{"compound": "Si(100)-2×1 surface saturated with H–Si–Si–OH dimers, all oriented the same way within a row", "system": "surface Si atom (bonded to 3 Si, and to O of the adsorbate; 4.2 Å below the adsorbate-free surface's top heavy atom; one of 4 alike) beside reacted RuO4 (split into O2Ru (on Si) and 2 × O (on Si)), adsorbate coverage of 0.85 per nm²", "method": "r2SCAN+rVV10", "remark": "other products may be lower", "shortest bond length Si-Si [Å]": 2.27, "longest bond length Si-Si [Å]": 2.36, "bond length Si-O (to the adsorbate) [Å]": 1.71}
{"compound": "methylated amorphous SiO2 with 2.8 Si-CH3/nm² and 1.4 OH/nm² (model of SiOCH)", "system": "reaction Ru(dmbd)(CO)3 → Ru(dmbd)(CO)2* + CO (Ru(dmbd)(CO)3 = tricarbonyl(2,3-dimethylbutadiene)ruthenium) at a full inhibitor layer of bis(dimethylamino)dimethylsilane (bound by SiMe2(NMe2)2 + H* → SiC4H12N* + C2H7N; 0.7 per nm²), 1.45 nm² of surface per supercell", "method": "rev-vdW-DF2//r2SCAN+rVV10", "remark": "not checked against measurements; a spectator ligand has slipped on or left its metal; one patch of a glass that a learned potential made; the slab may have a lower form", "reaction energy (from the separated reactants to the separated products) [eV]": 2.40}
{"compound": "formation of [TeOF2(OH)3]⁻ and H2O from [TeOF(OH)4]⁻ and HF in aqueous media", "method": "ωB97M-V/SMD//B3LYP-D4 with 12 explicit outer waters plus a DLPNO-CCSD(T) correction found without them", "remark": "not checked against measurements, and ωB97M-V/SMD's mean absolute error on binding constants is 1.8 log units", "log10 of the equilibrium constant at 25 °C": -1.0}
{"compound": "freestanding AlN thin film with (0001) orientation and 2 cation layers derived from the wurtzite structure (P63mc)", "system": "cell: 2×2, cell area: 33 Å², adsorbates per cell: 3 × (F⁻ on positive face + H⁺ on negative face)", "method": "r2SCAN+rVV10", "remark": "not checked against measurements; rough, as the bare film leaves this phase", "energy change from the bare film (per pair of charges put on the faces, taking up HF, negative if favorable) [eV]": -2.267}
{"compound": "gas-phase reaction GaH2(nPr) → GaH2 + nPr", "method": "PBE0-D3(BJ)", "remark": "not checked against measurements", "bond dissociation enthalpy at 298 K [kJ/mol]": 288.2, "reaction entropy at 298 K and 1 bar [J/(mol K)]": 167}
{"compound": "reaction Rh(acac)(CO)2* → Rh(CO)2* + acac* on Rh(111) precovered with 1.3 acac per nm²", "system": "1.57 nm² cell, acac: acetylacetonate", "method": "r2SCAN+rVV10//rev-vdW-DF2", "remark": "the same calculation in rev-vdW-DF2 missed its lab check on clean surfaces' barriers; the slab's lower magnetic state isn't used", "activation barrier from the adsorbed reactant [eV]": 1.37, "energy of the transition state relative to the gas-phase reactant [eV]": -2.52, "energy of the transition state less that on the clean surface, both relative to the gas [eV]": 0.47}
{"compound": "amorphous 4:2:3 indium-gallium-zinc oxide", "system": "In atom (bonded to 4 O at 1.99 to 2.12 Å), quenched sample no. 3, free of defects", "method": "HSE06 on r2SCAN geometries", "remark": "such values missed their lab check, which had only other elements; a learned potential made the glass", "quadrupole coupling C_Q of ¹¹⁵In [MHz]": -302}
{"compound": "hydroxylated m-HfO2(-111) with 2.3 terminal and 2.3 bridging OH groups per nm²", "system": "band of the rock of CH3 bonded to Si (mixed with the antisymmetric Si-C stretch of CH3 bonded to Si; the 2nd highest in wavenumber of 3 such; 2 modes per cell) at the reacting site after the step O-H* + SiMe3(NMe2) → O-SiMe3* + HNMe2, computational cell 1.3 nm² in area", "method": "r2SCAN+rVV10", "remark": "not checked against measurements; the product may have lower forms", "infrared intensity (per cell, field normal to the surface) [km/mol]": 0.3}
{"compound": "gas-phase ion-pair formation e⁻ + Sb(iPr)Cl2 → Sb(iPr)Cl⁺ + Cl⁻ + e⁻", "method": "CCSD(T)//ωB97X-D3(BJ)", "remark": "not checked against measurements", "thermochemical threshold energy at 0 K [eV]": 7.65}
{"compound": "reaction Ta(N(CH3)2)4(NH)* → Ta(N(CH3)2)4* + NH* on N-terminated ε-TaN(10-11)", "method": "optB88-vdW//rev-vdW-DF2", "remark": "the same calculation in rev-vdW-DF2 missed its lab check; no saddle was found on the path", "energy of the proposed path's top above the adsorbed reactant [eV]": 0.44}
{"compound": "the Σ5 (310)[001] symmetric tilt grain boundary in rock-salt TiN", "method": "r2SCAN + Landauer transport", "remark": "this method missed its lab check on pure metals' clean boundaries; may not be converged", "specific resistance [fΩ m²]": 1.61, "mean electron reflection probability [%]": 65.7, "Landauer conductance per area [×10¹⁵ S/m²]": 0.4091}
{"compound": "hexagonal Cd1 S1", "space_group": "P63mc", "system": "(10-10) IDB*", "method": "PBEsol on r2SCAN geometries", "remark": "not checked against measurements", "fault energy [mJ/m²]": 104}
{"compound": "hydrolysis of the Si-H bond of Si(GeH3)2(OH)-H (SiGe cluster model) in water", "system": "+3 explicit H2O, pure H2O, associative", "method": "r2SCAN-D4/SMD//B3LYP-D4", "remark": "this method missed its lab check", "Gibbs energy of the reactant complex relative to the separated reactants (25 °C) [kJ/mol]": 7.6, "Gibbs energy of the intermediate relative to the separated reactants (adduct, 25 °C) [kJ/mol]": 77.6, "Gibbs energy of the second transition state relative to the separated reactants (Si-H breaks and H transfer, 25 °C) [kJ/mol]": 81.9, "Gibbs energy of the product complex relative to the separated reactants (25 °C) [kJ/mol]": -66.3}
{"compound": "InMe3 on the adsorbate-free Ir(111) surface", "system": "coverage 0.98 per nm², reacted: split into InCH3 (on Ir) and 2 × CH3 (on Ir), 2 In-C bonds opened", "method": "r2SCAN+rVV10", "nonlocal dispersion term of the adsorption energy [eV]": -0.68}
{"compound": "Σ9 (114)[1-10] symmetric tilt grain boundary in bcc Mo", "system": "pulled along its normal at 0 K with the lateral lattice held, 36-site bicrystal 4.5 Å across at its narrowest with boundaries 14 Å apart", "method": "PBEsol", "remark": "not checked against measurements", "change in the ideal tensile strength from the perfect crystal's (that being pulled the same way in its smallest cell) [%]": -30.0}
{"compound": "the reaction MoF6* + H* → MoF5* + HF* on Si-terminated Mo3Si(110)", "method": "rev-vdW-DF2", "remark": "this method missed its lab check", "activation barrier from the separately adsorbed reactants [eV]": 1.49}